First-principles data

compound & space group & functional & highest magnetic moment on any atom [μB] & saturation magnetic polarisation J_s [T] & magnitude of the spin polarization at the Fermi level [%] & magnetic energy difference ΔE = E_other − E_FM (lowest-energy other order) [meV per magnetic atom] \\
\hline
calcium magnesium manganese phosphide CaMg2Mn6P6 & P-3m1 & r²SCAN+rVV10 & 4.17 & 0.00 & 0.0 & -290 \\